DFT results

1. porous organosilica glass (SiCOH) with Me/Si = 2/3 (simulation cell: Si₂₇C₁₈O₄₅H₅₄), one CH4 molecule, at one cell's bottleneck, centred 2.71 Å from the nearest atom of the undisturbed glass, closest contact H to H 2.41 Å: rev-vdW-DF2 on r²SCAN+rVV10 geometries (remark: not checked against measurements; the glass is a bond-switching model; the gas only turns or shifts at the saddle; one of the path's saddles is unconfirmed, so the barrier may be too low; a lower path may be missing) barrier to permeation (highest point of the easiest path through the glass, relative to the free gas) -0.10 eV, barrier to diffusion (highest point of the easiest path through the glass, relative to the lowest site) 0.14 eV
2. methyl-terminated OSG (SiCOH) with Me/Si = 1.0 (Si₂₂C₂₂O₃₃H₆₆ cell), one H2O molecule, at one cell's bottleneck, centred 1.62 Å from the nearest atom of the undisturbed glass, closest contact H to O 1.94 Å: PBE0-D3(BJ) on r²SCAN+rVV10 geometries (remark: not checked against measurements; the glass is a bond-switching model) barrier to permeation (highest point of the easiest path through the glass, relative to the free gas) -0.11 eV, barrier to diffusion (highest point of the easiest path through the glass, relative to the lowest site) 0.39 eV
3. non-crystalline Al₂O₃, one He atom, at one cell's bottleneck, in a ring of 6 Al and 6 O atoms, centred 1.7 Å from the nearest atom of the undisturbed glass, closest contact He to O 2.06 Å: rev-vdW-DF2 on r²SCAN+rVV10 geometries (remark: not checked against measurements; a learned potential made the glass) barrier to permeation (highest point of the easiest path through the glass, relative to the free gas) 1.55 eV, barrier to diffusion (highest point of the easiest path through the glass, relative to the lowest site) 1.26 eV
4. B/P co-doped amorphous silica (3 B and 2 P per 14 Si, Si₂₈B₆P₄O₇₅ supercell), one CO2 molecule, at one cell's bottleneck, in a ring of 5 Si, 1 B, 1 P and 7 O atoms, centred 2.19 Å from the nearest atom of the undisturbed glass, closest contact O to B 2.41 Å: r²SCAN+rVV10 (remark: not checked against measurements; the glass is a bond-switching model) barrier to permeation (highest point of the easiest path through the glass, relative to the free gas) 0.42 eV, barrier to diffusion (highest point of the easiest path through the glass, relative to the lowest site) 0.93 eV, zero-point correction to the barrier to permeation 0.04 eV
5. low-density non-crystalline SiO₂, one Cl2 molecule: rev-vdW-DF2 on r²SCAN+rVV10 geometries (remark: not checked against measurements; the glass is a bond-switching model) barrier to permeation (highest point of the easiest path through the glass, relative to the free gas, median over 5 cells) -0.02 eV, barrier to diffusion (highest point of the easiest path through the glass, relative to the lowest site, median over 5 cells) 0.44 eV
6. non-crystalline TiO₂, one H2O molecule, at one cell's bottleneck, in a ring of 5 Ti and 5 O atoms, centred 1.6 Å from the nearest atom of the undisturbed glass, closest contact H to O 1.48 Å: r²SCAN+rVV10 (remark: not checked against measurements; a learned potential made the glass; bonds of the glass change; for the intact gas, which may also react with the glass; a lower path may be missing) barrier to permeation (highest point of the easiest path through the glass, relative to the free gas) 1.54 eV, barrier to diffusion (highest point of the easiest path through the glass, relative to the lowest site) 2.26 eV, zero-point correction to the barrier to permeation 0.11 eV
7. SiCO glass without hydrogen (carbon content 9 at.%, represented by Si₄₂C₁₀O₆₄), one H2O molecule, at one cell's bottleneck, in a ring of 14 Si, 2 C and 12 O atoms, centred 2.95 Å from the nearest atom of the undisturbed glass, closest contact H to O 2.17 Å: r²SCAN+rVV10 (remark: not checked against measurements; the glass is a bond-switching model; for the intact gas, which may also react with the glass) barrier to permeation (highest point of the easiest path through the glass, relative to the free gas) -0.29 eV, barrier to diffusion (highest point of the easiest path through the glass, relative to the lowest site) 0.34 eV, zero-point correction to the barrier to permeation 0.06 eV
8. fluorinated silica glass (SiOF) at 7 at.% F (simulated as Si₃₆F₈O₆₈), one Kr atom, at one cell's bottleneck, in a ring of 11 Si and 11 O atoms, centred 2.11 Å from the nearest atom of the undisturbed glass, closest contact Kr to O 2.88 Å: PBE0-D3(BJ) on r²SCAN+rVV10 geometries (remark: not checked against measurements; the glass is a bond-switching model) barrier to permeation (highest point of the easiest path through the glass, relative to the free gas) 1.02 eV, barrier to diffusion (highest point of the easiest path through the glass, relative to the lowest site) 1.26 eV
9. a-SiOₓ (x = 1.5, Si₄₄O₆₆ model), one H2 molecule, at one cell's bottleneck, in a ring of 10 Si and 9 O atoms, centred 2.51 Å from the nearest atom of the undisturbed glass, closest contact H to O 2.22 Å: r²SCAN+rVV10 (remark: not checked against measurements; the glass is a bond-switching model) barrier to permeation (highest point of the easiest path through the glass, relative to the free gas) 0.03 eV, barrier to diffusion (highest point of the easiest path through the glass, relative to the lowest site) 0.17 eV, zero-point correction to the barrier to permeation 0.07 eV
10. non-crystalline Ta₂O₅, one N2 molecule: r²SCAN+rVV10 (remark: not checked against measurements; a learned potential made the glass; in some cells a lower path may be missing, or what the saddle joins is unconfirmed, or the top is approximate, as no saddle converged) barrier to permeation (highest point of the easiest path through the glass, relative to the free gas, median over 5 cells) 2.58 eV, barrier to permeation with zero-point energy (highest point of the easiest path through the glass, relative to the free gas, median over 5 cells) 2.65 eV, barrier to diffusion (highest point of the easiest path through the glass, relative to the lowest site, median over 5 cells) 2.47 eV, barrier to diffusion with zero-point energy (highest point of the easiest path through the glass, relative to the lowest site, median over 5 cells) 2.47 eV
11. amorphous organosilicate dielectric (SiCOH) with a CH₂ bridge fraction of 0.25 (model composition Si₃₂C₁₆O₄₈H₃₂), one CO2 molecule, at one cell's bottleneck, in a ring of 7 Si and 7 O atoms, centred 2.45 Å from the nearest atom of the undisturbed glass, closest contact O to H 2.58 Å: r²SCAN on r²SCAN+rVV10 geometries (remark: not checked against measurements; the glass is a bond-switching model) barrier to permeation (highest point of the easiest path through the glass, relative to the free gas) 0.39 eV, barrier to diffusion (highest point of the easiest path through the glass, relative to the lowest site) 0.56 eV
12. non-crystalline Al₂SiO₅, one Ar atom, at one cell's bottleneck, in a ring of 5 Al and 5 O atoms, centred 1.04 Å from the nearest atom of the undisturbed glass, closest contact Ar to O 2.46 Å: rev-vdW-DF2 on r²SCAN+rVV10 geometries (remark: not checked against measurements; a learned potential made the glass; bonds of the glass change) barrier to permeation (highest point of the easiest path through the glass, relative to the free gas) 4.26 eV, barrier to diffusion (highest point of the easiest path through the glass, relative to the lowest site) 3.45 eV
13. non-crystalline HfO₂, one Ne atom, at one cell's bottleneck, in a ring of 4 Hf and 4 O atoms, centred 1.47 Å from the nearest atom of the undisturbed glass, closest contact Ne to O 2.12 Å: r²SCAN on r²SCAN+rVV10 geometries (remark: not checked against measurements; a learned potential made the glass; bonds of the glass change) barrier to permeation (highest point of the easiest path through the glass, relative to the free gas) 3.05 eV, barrier to diffusion (highest point of the easiest path through the glass, relative to the lowest site) 2.85 eV
14. a-SiOₓ (x = 1.75, Si₄₀O₇₀ model), one Ar atom: r²SCAN+rVV10 (remark: not checked against measurements; the glass is a bond-switching model) barrier to permeation (highest point of the easiest path through the glass, relative to the free gas, median over 5 cells) 1.15 eV, barrier to permeation with zero-point energy (highest point of the easiest path through the glass, relative to the free gas, median over 5 cells) 1.17 eV, barrier to diffusion (highest point of the easiest path through the glass, relative to the lowest site, median over 5 cells) 1.43 eV, barrier to diffusion with zero-point energy (highest point of the easiest path through the glass, relative to the lowest site, median over 5 cells) 1.44 eV
15. amorphous SiOCN with 11% H (modelled as Si40O40N18C10H14), one CH4 molecule, at one cell's bottleneck, in a ring of 9 Si, 2 C, 4 N and 3 O atoms, centred 1.66 Å from the nearest atom of the undisturbed glass, closest contact H to H 1.79 Å: PBE0-D3(BJ) on r²SCAN+rVV10 geometries (remark: not checked against measurements; the glass is a bond-switching model) barrier to permeation (highest point of the easiest path through the glass, relative to the free gas) 1.36 eV, barrier to diffusion (highest point of the easiest path through the glass, relative to the lowest site) 1.75 eV
16. Si₄₄N₆₂H₂₆ supercell representing amorphous SiN:H with 20 at% H, one He atom, at one cell's bottleneck, in a ring of 6 Si and 6 N atoms, centred 1.65 Å from the nearest atom of the undisturbed glass, closest contact He to H 1.76 Å: rev-vdW-DF2 on r²SCAN+rVV10 geometries (remark: not checked against measurements; the glass is a bond-switching model) barrier to permeation (highest point of the easiest path through the glass, relative to the free gas) 1.05 eV, barrier to diffusion (highest point of the easiest path through the glass, relative to the lowest site) 0.98 eV
17. non-crystalline SiCN hydrogenated to 39 at.% H (cell formula Si₃₆N₂₂C₂₈H₅₄), one HCl molecule, at one cell's bottleneck, centred 1.8 Å from the nearest atom of the undisturbed glass, closest contact H to H 1.83 Å: r²SCAN+rVV10 (remark: not checked against measurements; the glass is a bond-switching model; for the intact gas, which may also react with the glass; what the saddle joins is unconfirmed; the top is approximate, as no saddle converged) barrier to permeation (highest point of the easiest path through the glass, relative to the free gas) 0.06 eV, barrier to diffusion (highest point of the easiest path through the glass, relative to the lowest site) 0.52 eV, zero-point correction to the barrier to permeation 0.05 eV
18. a-C:H with 36 at.% H (modeled as C₉₆H₅₄), one Kr atom, at one cell's bottleneck, in a ring of 21 C atoms, centred 1.72 Å from the nearest atom of the undisturbed glass, closest contact Kr to H 2.11 Å: r²SCAN on r²SCAN+rVV10 geometries (remark: not checked against measurements; the glass is a bond-switching model) barrier to permeation (highest point of the easiest path through the glass, relative to the free gas) 3.16 eV, barrier to diffusion (highest point of the easiest path through the glass, relative to the lowest site) 2.29 eV
19. non-crystalline Al₃O₃N, one He atom: r²SCAN on r²SCAN+rVV10 geometries (remark: not checked against measurements; a learned potential made the glass) barrier to permeation (highest point of the easiest path through the glass, relative to the free gas, median over 5 cells) 1.93 eV, barrier to diffusion (highest point of the easiest path through the glass, relative to the lowest site, median over 5 cells) 1.58 eV
20. Si₃₂P₄O₇₄ model of phosphosilicate glass with one phosphorus atom per eight silicon atoms, one Xe atom, at one cell's bottleneck, in a ring of 8 Si and 8 O atoms, centred 1.81 Å from the nearest atom of the undisturbed glass, closest contact Xe to O 2.74 Å: r²SCAN+rVV10 (remark: not checked against measurements; the glass is a bond-switching model) barrier to permeation (highest point of the easiest path through the glass, relative to the free gas) 2.65 eV, barrier to diffusion (highest point of the easiest path through the glass, relative to the lowest site) 2.84 eV, zero-point correction to the barrier to permeation 0.02 eV
21. non-crystalline GeS₂, one Ar atom, at one cell's bottleneck, centred 2.53 Å from the nearest atom of the undisturbed glass, closest contact Ar to S 3.02 Å: PBE0-D3(BJ) on r²SCAN+rVV10 geometries (remark: not checked against measurements; a learned potential made the glass; the top is approximate, as no saddle converged) barrier to permeation (highest point of the easiest path through the glass, relative to the free gas) 0.48 eV, barrier to diffusion (highest point of the easiest path through the glass, relative to the lowest site) 0.71 eV
22. Si₃₆O₇₅H₆ model of amorphous SiO₂ with a 1:6 OH-to-Si ratio, one Ar atom, at one cell's bottleneck, centred 0.73 Å from the nearest atom of the undisturbed glass, closest contact Ar to H 2.52 Å: PBE0-D3(BJ) on r²SCAN+rVV10 geometries (remark: not checked against measurements; the glass is a bond-switching model) barrier to permeation (highest point of the easiest path through the glass, relative to the free gas) 1.02 eV, barrier to diffusion (highest point of the easiest path through the glass, relative to the lowest site) 1.19 eV
23. non-crystalline Si₄O₅N₂, one Xe atom, at one cell's bottleneck, in a ring of 8 Si, 3 N and 5 O atoms, centred 1.74 Å from the nearest atom of the undisturbed glass, closest contact Xe to O 2.68 Å: r²SCAN+rVV10 (remark: not checked against measurements; a learned potential made the glass) barrier to permeation (highest point of the easiest path through the glass, relative to the free gas) 2.74 eV, barrier to diffusion (highest point of the easiest path through the glass, relative to the lowest site) 2.36 eV, zero-point correction to the barrier to permeation 0.01 eV
24. hydrogenated amorphous silicon carbonitride (SiCN:H) with 21% H (modelled as Si46N32C26H28), one Ar atom: r²SCAN on r²SCAN+rVV10 geometries (remark: not checked against measurements; the glass is a bond-switching model) barrier to permeation (highest point of the easiest path through the glass, relative to the free gas, median over 5 cells) 2.91 eV, barrier to diffusion (highest point of the easiest path through the glass, relative to the lowest site, median over 5 cells) 2.54 eV